dried a-SiO₂ with strained, exposed Si atoms and 1.4 free OH groups per nm², Si atom (in C2H8NSi; bonded to 2 H and N, and to O of the surface) of reacted SiH3(NMe2) (split into C2H8NSi (on O) and H (on Si)), areal coverage of 0.69 per square nanometer by r²SCAN+rVV10 (remark: one small patch, and a learned potential made the glass; the surface is metastable, as it has a lower form; other products may be lower) => shortest Si-H bond distance 1.48 Å, max. Si-H bond distance 1.50 Å, Si–N bond length 1.71 Å, Si(adsorbate)-O(surface) bond distance 1.62 Å, height above the topmost non-hydrogen atom of the adsorbate-free surface -0.2 Å
a-In-Ga-O (cation ratio In:Ga = 2:1), In atom (bonded to 6 O; to 5 O without the defect; 3.57 Å from the defect) at an O vacancy with one H 2.8 Å away (charge -1; as H on metal; the missing O was bonded to 2 In and 2 Ga; the metals nearest to the vacant site are In at 1.8 Å, Ga at 1.9 Å, In at 2.2 Å, Ga at 2.5 Å and Ga at 3.6 Å) by LAK on r²SCAN geometries (remark: such values missed their lab check, which had only other elements; a learned potential made the glass; metals trap two of the electrons, and in HSE06 such forms are almost never as stable as charge +1; includes a lasting rearrangement of the glass) => ¹¹⁵In NQCC (C_Q) -172 MHz
GaN(0001) with NH₂ (θ = 3/4) and NH₃ (θ = 1/4) coadsorbed on separate top-layer Ga atoms, O atom (in CHO2, which has no bond to the surface; bonded to C; accepting 2 H bonds from N; one of 2 alike) of reacted HCOOH (split into CHO2 (with no bond to the surface) and H (on N)), areal coverage of 0.95 per square nanometer by r²SCAN on r²SCAN+rVV10 geometries (remark: the slab has an unscreened polarization field; other products may be lower) => atoms-in-molecules (AIM) charge on O in the ground state -1.26 e, Q_Bader of O (final state, incl. core-hole charge) -0.70 e, increase in the adsorbate's Bader electron population with the core hole (an overestimate of the charge transfer) 0.12, spread of initial-state O 1s binding-energy shifts over like sites (maximum minus minimum) 0.22 eV
Al1 N1, magnesium–vacancy complex (Mg_Al–V_N), charge +1, spin 1/2, about Cs symmetry, nucleus: N with 4 Al at 1.84 to 1.92 Å, 1.84 Å from the atom with the most spin, mean of 2 alike by r²SCAN on HSE06 geometries (remark: in a test radical the isotropic part was over 25% off the all-electron value) => isotropic part of the nitrogen-14 hyperfine tensor 5.28 MHz, ¹⁴N anisotropic hyperfine constant b (A∥ = a + 2b) 1.40 MHz
Si2 W1 (I4/mmm), one S atom captured by the W monovacancy, sulfur absorbed from gaseous S₂ at a site bordered by 5 Si, counting the cost of creating the vacancy by moving one W to its elemental phase by r²SCAN+rVV10 on rescaled r²SCAN geometries (remark: not checked against measurements; vacancy energies converge slowly with the cell's size in this crystal) => E_sol (no ZPE) 4.54 eV, energy of dissolution (r2SCAN ZPVE included) 4.57 eV
monoclinic Ga₂O₃, zinc–lithium complex (Zn_Ga–Liᵢ), lowest-energy configuration for each charge state by r2SCAN (remark: not checked against measurements) => Ω_rel for q = +2 with E_F at the valence-band maximum 12.0 Å³, relaxation volume of the defect with charge +2, electron chemical potential at the CBM 26.4 Å³
gaseous CuBr2, name: copper dibromide by binary-encounter-Bethe (BEB) theory on Hartree-Fock orbitals with an ωB97M-V threshold (remark: not checked against measurements) => σ_ion (total, electron impact, 12 eV) 0.392 Å², σ_ion (total, electron impact, 15 eV) 2.21 Å²
bare MgO(100), band of the antisymmetric deformation of CH3 bonded to Si (mixed with the antisymmetric deformation of CH3 bonded to N; 3 modes per cell) at the reacting site after the step SiMe3(NMe2) → SiMe3* + NMe2*, 1.4 nm² cell by r²SCAN+rVV10 (remark: the product may have lower forms) => assigned motion's contribution to the vibrational band 72 %
diffusion of the Ti vacancy along the coincidence interface of C54 TiSi2(001) with N-terminated wurtzite AlN(000-1), surface unit cell ratio 4:9, rotation angle 0.1°, AlN strain 2.5% and 1.9%, axis convention a < b < c by PBEsol (remark: the same calculation in r2SCAN missed its lab check; an idealized interface) => E_segr vs the same defect in bulk TiSi₂ (<0 = bound) -1.93 eV
Si₀.₅Ge₀.₅(100)(2×1) surface with one hydrogen atom bonded to each end of every dimer, F atom (bonded to Si of the surface) of reacted SF4 (split into F3S (on Ge) and F (on Si)), areal coverage of 0.82 per square nanometer by r²SCAN ΔSCF on r²SCAN+rVV10 geometries (remark: its lab check passed, but had no case like this; one random arrangement of the alloy; other products may be lower) => F 1s core ionization energy (relative to the vacuum level of the surface with no adsorbate, calibrated using one experimental peak) 690.27 eV
amorphous In-Ga-Zn oxide (In:Ga:Zn = 3:2:1), nearest metal to an H on metal at an O vacancy holding two H (charge 0) by LAK ΔSCF on r²SCAN geometries (remark: not checked against measurements; a learned potential made the glass) => average In 3d chemical shift at 6 indium sites from the mean indium binding energy in the defect-free film -0.08 eV, minimum In 3d core-level binding-energy shift over 6 In sites (relative to the In mean in the defect-free film) -0.78 eV, highest In 3d core-level shift among 6 In sites, relative to the mean In 3d binding energy of the defect-free film 0.65 eV, 1-standard-deviation spread of the In 3d XPS chemical shift over the 6 sites at which that atom is indium 0.48 eV
the reaction H2O* + Cl* → HCl* + OH* on Al-terminated D023-ZrAl3(110) by r²SCAN+rVV10//rev-vdW-DF2 (remark: the same calculation in rev-vdW-DF2 missed its lab check) => activation energy E_a (reference: reactants adsorbed separately) 0.87 eV
β-ZrF₄(100) plus one ZrF₄ formula unit, reaction Zr(OiPr)3* + F* → ZrF(OiPr)3(g) at the added Zr atom (originally bonded to 6 F), cell area 1.54 nm² by RPBE//r²SCAN+rVV10 (remark: not checked against measurements) => energy change on desorption of the etch product -0.35 eV
reaction Ir(EtCp)(CO)2* → Ir(EtCp)(CO)* + CO* on Ir(111) precovered with 5.6 CO per nm², A = 1.61 nm² by harmonic transition-state theory on optB88-vdW//rev-vdW-DF2 (remark: the same calculation in rev-vdW-DF2 missed its lab check on clean surfaces' barriers; may be too fast, as any rise to the separated fragments isn't counted) => log10(k_f/s⁻¹) at 200 °C 11.9, log10(k_f/s⁻¹) at 300 °C 11.9, log10(k_f/s⁻¹) at 400 °C 12.0
AlH3(N(CH3)3) adsorbed on Al-terminated γ-TiAl(110) precovered with 8.8 Cl per nm², A = 1.37 nm² by rev-vdW-DF2 (remark: the surface itself rearranges; the layer rearranges into a lower form than its reference; an adsorbed state may be short-lived; it may split as it lands; the layer has a lower arrangement that the search missed; the search may have missed a lower arrangement of the layer; may include a further rebuilding of the surface; the layer is metastable) => shortest Al_ads–Al_surf distance 2.82 Å, d_min(H–Al), adsorbate H to surface Al 1.73 Å, Al–N bond length in the adsorbate 2.06 Å, C–N bond length in the adsorbate 1.49 Å, Al–H bond length in the adsorbate 1.72 Å
extra molybdenum atom in compacted amorphous SiO₂, charge state +1, averaged over cells by r2SCAN (remark: the glass is a bond-switching model) => Bader charge of Mo at the start of migration 1.20 e, total magnetic moment in the initial state of migration 4 μ_B, distance between Mo and the closest neighboring atom in the initial configuration for migration 2.08 Å, lattice strain energy of the amorphous network before the migration jump 3.19 eV
o-HfO₂ (Pca2₁), carbon–silicon complex (C_O–Si_Hf), charge +2, at a 4-fold site of O, C1 symmetry, local vibrational mode: the 3rd highest of 3, shared by the defect's C and Si by PBEsol at r²SCAN's lattice (remark: its lab check passed, but had no case like this; the structure may be metastable in r2SCAN) => ω_harm (96-site cell, 1 k-point) 831 cm^-1
amorphous Ga-Zn oxide (Ga:Zn = 1:5), Ga atom (bonded to 4 O at 1.83 to 1.89 Å), defect-free, quenched sample 7 by r2SCAN (remark: such values missed their lab check; a learned potential made the glass) => ⁷¹Ga quadrupolar coupling constant C_Q -12.7 MHz, η_Q 0.74
one F atom on defective freestanding ML 1H-WSe₂ (single Se vacancy in the top plane), arriving from the lower side, at its landing site by HSE06-D3(BJ) on r²SCAN+rVV10 geometries => total m_spin 1 μ_B, theoretical Γ-point band gap (80-atom sheet supercell) 1.01 eV
a-In–Ga–Zn–O with cation ratio In:Ga:Zn = 1:1:4, Zn atom (bonded to 4 O; 3.63 Å from the defect) at an O vacancy holding one H (charge +1; as H on metal; the missing O was bonded to 1 In and 3 Zn; nearest metals Zn at 1.8 Å, Zn at 1.8 Å, Zn at 2.0 Å, In at 2.4 Å and Ga at 3.6 Å) by r2SCAN (remark: such values missed their lab check; a learned potential made the glass) => ⁶⁷Zn NMR quadrupolar coupling parameter C_Q 16.5 MHz, η_Q 0.89
SiCl₄(ads) → SiCl₃(ads) + Cl(ads) on Ni-terminated δ-Ni₂Si(100) (axes b < a < c), Si-precovered at 15.3 nm⁻², A = 1.05 nm² by rev-vdW-DF2 (remark: this method missed its lab check on clean surfaces' barriers; it binds differently on the clean surface; the clean surface's value is doubtful) => TS energy shift, covered minus clean surface, gas-referenced 0.76 eV
uncovered (0001) face of ruthenium, C atom (in C14H18Ru; bonded to H and 2 C, and to Ru of the surface; C-C 1.43 to 1.47 Å, C-surface Ru 2.19 Å) of reacted Ru(EtCp)2 (rearranged), areal coverage of 0.99 per square nanometer by PBEsol ΔSCF on r²SCAN+rVV10 geometries (remark: its lab check passed, but had no case like this; other products may be lower) => C 1s core-level binding energy relative to E_F (calibrated against one experimental peak) 283.83 eV
Al3 Ru2 (I4/mmm), isolated [100] wire in vacuum, 0.92 nm in diameter,, longitudinal transport at 300 K, one 15-atom Al₉Ru₆ unit per period by r2SCAN (remark: not checked against measurements; another spin state competes) => conductance in the ballistic limit 6.38 G₀, ballistic conductance per unit area 0.750 ×10¹⁵ S/m², specific ballistic conductance (G/A) divided by its bulk value 1.54, ratio of electrical conductivity to that of the bulk for a common constant relaxation time 1.16
α-CaF₂, rhenium replacing calcium (Re_Ca), atoms exchanged with reservoirs of the pure elements by HSE06 (remark: a hybrid suits this metal reservoir poorly; not checked against measurements) => formation energy at the VBM for charge state 0 11.09 eV, formation energy at the VBM for charge state -1 18.50 eV, formation energy at the VBM for charge state -2 26.15 eV, formation energy at the VBM for charge state -3 35.19 eV, formation energy at the VBM for charge state -4 44.61 eV